First-principles data

Within r²SCAN, F_i at the ⟨c⟩ screw threading dislocation core in gallium mononitride (GaN) (space group P6₃mc, hexagonal) (Burgers vector [0001], line along [0001], lowest core structure found, one defect per 10.4 Å of line) (remark: this method missed its lab check in Si; the core shifts or is rebuilt, so it depends on the defects' spacing) is found to have a defect–dislocation binding energy at EF = EV + 1.02 eV, positive for attraction of 3.05 eV and a defect–dislocation binding energy at EF = EV + 2.25 eV, positive for attraction of 1.77 eV.
Interstitial H at the core of the basal 90° Shockley partial dislocation with C core atoms in carborundum (SiC) (space group P6₃mc, hexagonal) (4H polytype, Burgers vector 1/3⟨1-100⟩, line along ⟨11-20⟩, glide plane (0001), core structure: glide set, with the double-period reconstruction, one defect per 12.3 Å of line) was studied in HSE06 on r²SCAN geometries (remark: the same calculation in r2SCAN missed its lab check in Si), where its Eb to the dislocation (Eb > 0 attractive), EF at midgap, q_core = 0, q_bulk = +1 equals 1.77 eV, its defect–dislocation binding energy for q = +1, positive for attraction equals 1.31 eV and its defect–dislocation binding energy for q = -1, positive for attraction equals 1.69 eV.
Substitutional Be on the Ga site at the Ga-core 90° Shockley partial in gallium monoarsenide (GaAs) (space group F-43m, cubic) (Burgers vector 1/6⟨112⟩, line along ⟨110⟩, glide plane (111), core structure: glide set, with the double-period reconstruction, one defect per 16.0 Å of line) was studied in r²SCAN (remark: this method missed its lab check in Si; includes the potential of a charged line, which depends on the cell), where its defect–dislocation binding energy at EF = EV + 0.21 eV, positive for attraction equals 0.64 eV and its defect–dislocation binding energy at EF = EV + 0.82 eV, positive for attraction equals -0.23 eV.
Rh_Ru at the prismatic ⟨a⟩ edge dislocation in elemental ruthenium (Ru) (space group P6₃/mmc, hexagonal) (Burgers vector 1/3⟨11-20⟩, line along [0001], glide plane (1-100), one defect per 8.5 Å of line) was studied in r²SCAN on PBEsol geometries (remark: this method missed its lab check in other metals), where its binding energy to the dislocation (positive = attractive) equals 0.31 eV.
Within r²SCAN, Lomer edge dislocation with an Zn interstitial in elemental silicon (Si) (space group Fd-3m, cubic) (Burgers vector 1/2⟨110⟩, line along ⟨110⟩, glide plane (001), core structure: 5/7 ring, one defect per 15.4 Å of line) (remark: this method missed its lab check; the crystal between the cell's cores is strongly sheared) is found to have an Eb to the dislocation (Eb > 0 attractive), EF at midgap, q_core = 0, q_bulk = +1 of 1.29 eV and a defect–dislocation binding energy for q = 0, positive for attraction of 1.30 eV.
Tin replacing molybdenum at the 71-degree mixed (1/2)⟨111⟩ dislocation in molybdenum (Mo) (space group Im-3m, cubic) (Burgers vector 1/2⟨111⟩, line along ⟨111⟩, glide plane (110), one defect per 8.1 Å of line) was studied in RPBE on PBEsol geometries (remark: the same calculation in r2SCAN missed its lab check in other metals), where its binding energy to the dislocation (positive = attractive) equals 0.90 eV.
Within PBEsol, Zn on Rh's site at the 1/2⟨110⟩ 60° dislocation in Rh (space group Fm-3m) (Burgers vector 1/2⟨110⟩, line along ⟨110⟩, glide plane (111), one defect per 8.0 Å of line) (remark: the same calculation in r2SCAN missed its lab check in other metals) is found to have a binding energy to the dislocation (positive = attractive) of 0.31 eV.
A vacant Ge site at the 1/2⟨110⟩{001} Lomer edge dislocation in germanium (Ge) (space group Fd-3m, cubic) (Burgers vector 1/2⟨110⟩, line along ⟨110⟩, glide plane (001), core structure: 5/7 ring, one defect per 16.1 Å of line) was studied in HSE06 on r²SCAN geometries (remark: the same calculation in r2SCAN missed its lab check in Si; an electronic state is unsure; the crystal between the cell's cores is strongly sheared), where its defect–dislocation binding energy for q = 0, positive for attraction equals 1.49 eV and its defect–dislocation binding energy for q = -2, positive for attraction equals 1.64 eV.
Within r²SCAN on PBEsol geometries, W-site Cr impurity at the edge dislocation (b = 1/2⟨111⟩) in wolfram (W) (space group Im-3m, cubic) (Burgers vector 1/2⟨111⟩, line along ⟨112⟩, glide plane (110), one defect per 7.7 Å of line) (remark: this method missed its lab check) is found to have a binding energy to the dislocation (positive = attractive) of 0.94 eV.
Ta_Co at the prismatic ⟨a⟩ edge dislocation in cobalt metal (Co) (space group P6₃/mmc, hexagonal) (Burgers vector 1/3⟨11-20⟩, line along [0001], glide plane (1-100), one defect per 8.2 Å of line) was studied in r²SCAN on RPBE geometries (remark: this method missed its lab check in other metals; this method wrongly puts fcc cobalt below hcp), where its binding energy to the dislocation (positive = attractive) equals 1.31 eV.